Calculated properties

| Crystal | Symmetry | System | Method | Remark | Result |
|---|---|---|---|---|---|
| Sn3GeSe4S4 | P1 | - | r2SCAN+D3(BJ) | - | enthalpy of formation -0.4 eV/atom |
| MoPt2Se2S3Te | P1 | - | MS-B86bl | doubtful | average electron effective mass 1.46 mₑ |
| Ru3GaAl2 | Cmmm | (010) surface plane, 6.3 Å thick | HSE06 hybrid DFT | - | density of states within about 0.2 eV of the Fermi energy 0.541 states/eV per atom |
| LaZrNi8B2 | P6/mmm | - | HSE06 hybrid DFT | - | density of states within about 0.4 eV of the Fermi energy 0.392 states/eV per atom |
| Pd9Sn2Pb | P-3m1 | - | DFT-LDA | - | volume per atom 16 Å3/atom |
| Ag2GeSeTe2 | Cmc21 | - | PET-OMAD-S (machine-learned potential) | - | enthalpy of formation 0.0 eV/atom |
| CuC3NH4I | - | neutral N vacancy (V_N) in a sheet, 40 atoms/cell | r2SCAN meta-GGA | - | total spin magnetic moment of the cell 1 μ_B; maximum local spin moment 0.146 μ_B |
| In3BiTe4 | I4/mmm | (100) surface plane, 12.5 Å thick | r2SCAN meta-GGA | - | surface energy σ 0.2 J/m² |
| Ti3B2 | P4/mbm | neutral B vacancy, 30-atom cell | DFT (PBEsol) | - | density of states within about 0.4 eV of the Fermi energy 1.011 states/eV per atom |
| CaNiSb2 | P4/nmm | (100) surface, 8.6 Å film | HSE06 hybrid DFT | doubtful: it includes the strain energy of another functional's geometry | surface energy σ 0.6 J/m² |
| Cr4AuGaC2 | P-6m2 | - | HSE06 hybrid DFT | doubtful: it includes the strain energy of another functional's geometry | enthalpy of formation 0.5 eV/atom |
| silver thiophosphate (Ag3PS4) | Pmn21 | substitutional Nb on the Ag site (Nb_Ag) (site 1 of 2), 1 of 12 replaced | rev-vdW-DF2 | doubtful: it includes the strain energy of another functional's geometry | substitutional energy 0.0 eV |